DFT-PBEsol run on Cr3Ge [Pm-3n], substitutional lead on the germanium site, site fraction 1/8 finished: substitutional energy = 3.46 eV
WC run on FePb [P6/mmm] finished: magnetic moment per atom = 1.12 μ_B/atom
DFT-PBEsol run on Ti3Co2Au3 [P-62m] finished: N(E) within ~0.4 eV of EF = 0.735 states/eV per atom
DFT-PBEsol run on CaRuGa2 [R-3m], Ag substituting for Ru, 1 in 8 finished: N(E) within ~0.4 eV of EF = 0.473 states/eV per atom
DFT-r2SCAN run on Ti4TaRu3Al2 [P4mm], neutral vacant titanium site (site 4 of 4), 40-atom supercell finished: N(E) within ~0.4 eV of EF = 0.741 states/eV per atom
DFT-PBEsol run on Nb4Mo5 [I4/mmm] finished: N(E) within ~0.4 eV of EF = 0.634 states/eV per atom
DFT-r2SCAN run on MnFeSi(10-10) surface [P-62m], 16.4 Å thick layer finished: vacuum work function = 4.41 eV
PBEsol+D3(BJ) run on InAlPSb [P3m1], (11-20) surface, 6.3 Å film finished: E_vac − E_CBM = 4.29 eV
DFT-r2SCAN run on BaMg3(110) surface [Fm-3m], 5.5 Å thick layer (remark: doubtful) finished: N(E) within ~0.2 eV of EF = 0.887 states/eV per atom
DFT-r2SCAN run on Ag2SiS3 [Cmc2_1], substitutional tin on the silicon site, site fraction 1/6 finished: substitutional energy = 0.96 eV
DFT-PBEsol run on HfTaMn2 [P4/mmm], Zr substituting for Hf, 1 in 8 finished: substitutional energy = 0.23 eV
DFT-HSE06 run on BaCu2In(11-20) surface [R-3m], 6.7 Å thick layer finished: vacuum work function = 3.07 eV
DFT-PBEsol run on Cs3KAu2P2 [Pm], neutral interstitial fluorine, 32-atom cell, chemical potentials of the pure elements finished: E_form = -3.84 eV
DFT-PBEsol run on Pt2Ni4Al5Ga [Imm2], middle pair finished: N(E) within ~0.4 eV of EF = 0.409 states/eV per atom, E(pair) − E(isolated defects) = 0.165 eV
DFT-HSE06 run on CoNi3Al4 [Pmmm], Au substituting for Co, 1 in 4 finished: N(E) within ~0.4 eV of EF = 0.267 states/eV per atom, spin polarization P close to the Fermi level = -12.60 %, total magnetic moment per cell = 5.531 μB, maximum local spin moment = 1.579 μB
DFT-r2SCAN run on MnFeBr4 [R-3m], substitutional sulfur on the bromine site (next to 3 Mn), site fraction 1/16 (remark: doubtful: the cells may be in different spin or electronic states, so their differences needn't come from the stated change) finished: N(E) within ~0.4 eV of EF = 0.400 states/eV per atom, spin polarization P close to the Fermi level = -26.62 %
BLYP run on TaNb2W2Mo, (100) film, about 10 Å thick (on the ordered crystal's own axes), with Co for the outermost Mo finished: vacuum work function = 2.89 eV
DFT-PBEsol run on Cs3RbTe2Cl8Br4 [P-4m2] finished: hole effective mass (harmonic mean over directions) = 1.406 mₑ, Voigt–Reuss–Hill shear modulus = 6.19 GPa, Young's modulus E in the Hill approximation = 15.68 GPa, max. Γ phonon freq. (computed cell) = 267.3 cm^-1, mixing enthalpy with respect to I4/mmm Cs2TeCl4Br2 and I4/mmm Rb2TeCl4Br2 = 0.522 meV per atom, νH = 0.267
DFT-r2SCAN run on Fe5Ni4 [I4/mmm] finished: N(E) within ~0.4 eV of EF = 0.651 states/eV per atom, spin polarization P close to the Fermi level = -59.22 %, maximum local spin moment = 3.026 μB
DFT-PBEsol run on Ti2Te [I4/mmm] finished: N(E) within ~0.2 eV of EF = 0.740 states/eV per atom, mean Fermi speed = 3.880 10⁵ m/s
PBEsol+U run on rock-salt magnesium selenide [Fm-3m], substitutional molybdenum on the magnesium site, site fraction 1/27 (remark: doubtful: the moment doesn't fit the electron count, so bands are partly filled on this k-mesh) finished: total magnetic moment per cell = 2.706 μB, maximum local spin moment = 2.107 μB
MACE-MPA-0 (machine-learned potential) run on Mg4Ge2SnSiN8 [C2] finished: K0 = 138 GPa
MACE-MPA-0 (machine-learned potential) run on Mg2SiGeO6 [C2/m] finished: transverse elastic wave velocity in the polycrystal = 4.143 km/s, Debye temperature ΘD from the average sound velocity = 665.2 K
DFT-PBEsol run on Sc3ZnAl3Ge2 [P31m], neutral vacant germanium site, 27-atom cell, chemical potentials of the pure elements finished: E_form = 2.44 eV
mBEEF run on CaPt3B [P4mm], substitutional sulfur on the boron site, site fraction 1/8 (remark: doubtful: it includes the strain energy of another functional's geometry) finished: substitutional energy = 0.13 eV
DFT-r2SCAN run on NbNiCuAl [I-4m2] finished: mass per unit volume = 7.432 g/cm3, mean distance to the closest neighbouring atom = 2.599 angstrom, average distance from Nb to its 8 nearest neighbors = 2.600 angstrom
DD-PBE0 run on MgGaAlSe3Te [P1], neutral gallium antisite on the tellurium site, 35-atom supercell finished: calculated largest eigenvalue gap in the neighborhood of the Fermi level = 1.340 eV, calculated E_gap (HOMO-LUMO) = 1.340 eV, total magnetic moment per cell = 1 μB, maximum local spin moment = 0.204 μB
DFT-HSE06 run on Y4HfC5 [I4/m] finished: calculated band gap Eg = 0.00 eV
rVV10 run on monoclinic gallium(II) telluride [C2/m], substitutional chlorine on the tellurium site (site 3 of 3), site fraction 1/18 (remark: doubtful) finished: substitutional energy = -0.20 eV
DFT-r2SCAN run on Nb3VMo2Al2 [C2] finished: formation energy per atom = -0.23 eV atom⁻¹
DFT-PBEsol run on ordered Ta0.75Nb0.25Sn2 [P422] finished: formation energy per atom = -0.09 eV atom⁻¹
DFT-PBEsol run on Fe2Co(11-20) surface [P-3m1], 7.9 Å thick layer finished: N(E) within ~0.2 eV of EF = 0.747 states/eV per atom, spin polarization P close to the Fermi level = -47.03 %, maximum local spin moment = 2.790 μB